First-principles data

Crystal	System	Theory	Remark	Log10 of the uptake rate on Ru(0001) over that on methoxylated cristobalite (150 °C)	Log10 of the uptake rate on Ru(0001) over that on methoxylated cristobalite (250 °C)	Log10 of the uptake rate on Ru(0001) over that on methoxylated cristobalite (350 °C)
bare Ru(0001) versus α-cristobalite SiO2(101) with 4.9 OCH3 per nm²	initial uptake of RuO4 with no inhibitor, at 10 Pa precursor	transition-state theory on r²SCAN+rVV10 (no better than guessing on published processes)	this method missed its lab check on sticking probabilities; first steps on ideal surfaces, not a film's selectivity; this approach missed its lab check on selectivity; uptake on Ru(0001) may be too high	9.3	8.4	7.7